## L12 PdPt<sub>3</sub>
DFT (PBEsol) results
modulus of rigidity (Hill average): 71.93 GPa
Hill-averaged Young's modulus: 198.2 GPa
highest zone-center phonon frequency of the computed cell: 210.6 cm^-1
mixing energy relative to Pd and Pt in the Fm-3m structure: -24.95 meV/atom
Poisson's ratio (Voigt–Reuss–Hill average): 0.378
longitudinal acoustic velocity (polycrystalline average): 4.349 km/s